Simulation summary

According to B2GP-PLYP-D3(BJ)//ωB97X-D3(BJ), gaseous Ta(O)H(OiPr)2 (name: hydridodiisopropoxooxotantalum) (remark: not checked against measurements; the ion is at best metastable; a dipole-bound anion wouldn't show in this basis) has an adiabatic electron affinity (AEA) of -0.22 eV.

At the r2SCAN+rVV10 with PBEsol's Born charges and ε∞ level, an anatase cell of 16 TiO$_{2}$ units in which scandium replaces 2 of the titanium atoms and 1 oxygen atom is missing (lowest arrangement found, stress-free, space group Pm, the ideal anatase cell's axes a ≤ b, single domain at 0 K and fixed strain) (remark: this method missed its lab check) shows a b-axis relative permittivity between −1 and +1 MV/cm of 53.7, an induced dipole moment per unit volume along b at 1 MV/cm (dielectrically stiffer sense) of 4.55 μC/cm², a stored energy density at 1 MV/cm along the b axis for the stiffer field polarity of 2.22 J/cm³, a b-axis polarization induced by a 1 MV/cm field of the softer polarity of 4.79 μC/cm² and an energy storage density at 1 MV/cm along b, in the softer direction of 2.35 J/cm³.

At the RPBE level, Co cluster with 4 atoms on Ir(111) (lowest form found, unreacted with the surface) (remark: the same calculation in r2SCAN+rVV10 missed its lab check) shows an energy gain per atom on clustering of isolated adatoms (positive if clustering is favorable) of 0.30 eV, an E$_{detach}$ (one atom to an isolated adatom) of 0.27 eV, an E$_{form}$ per atom (vs. bulk metal) of 0.62 eV, a cohesive energy per atom of the adsorbed cluster, including its bonding to the surface, vs. free atoms (positive = bound) of 3.73 eV and a fragmentation energy into adsorbed clusters of 2 and 2 atoms of 0.79 eV.

At the DFT (LDA) level, In-substituted wurtzite Al$_{0.67}$Sc$_{0.33}$N (12.5% cation-site substitution) (stress-free, one quasi-random Al26Sc16In6N48 cell) (remark: the same calculation in r2SCAN+rVV10 missed its lab check) shows a high-frequency dielectric constant perpendicular to the c axis of 5.63 and a high-frequency dielectric constant parallel to the c axis of 5.96.